originally adsorbate-free (101) facet of anatase TiO₂ after an uptake of 2.6 HBr per nm², 1.16 nm² cell / r2SCAN+rVV10 (remark: from a provisional projection) / initial-state average ICOHP of the back bonds to Ti left unbroken, for surface O that gains 1 added H neighbours: -5.92 eV / back-bond strength as mean ICOHP after modification, intact O–Ti bonds of surface O bonded to 1 added H: -3.80 eV